SnAg2AsSe4 (P1); r²SCAN; elastic stiffness constant C44 19.7 GPa; elastic stiffness constant C55 16.5 GPa; elastic stiffness constant C66 24.0 GPa; elastic stiffness constant C14 7.7 GPa; elastic stiffness constant C15 1.6 GPa; elastic stiffness constant C16 7.1 GPa
IrEu2H5 (I4mm); r²SCAN; density of states effective mass for electrons 0.75 m₀; electron effective density of states (Nc) at 300 K 1.6e+19 per cm³; energy offset of the next same-spin conduction band 0.37 eV; E_CBM(opposite spin) − E_CBM 0.14 eV; hole mass 43 m₀; hole DOS effective mass 33 m₀